First-principles data

orthorhombic Co2 Ge3 Hf3 [Cmcm] was studied in rVV10, where its calculated band gap equals 0.00 eV.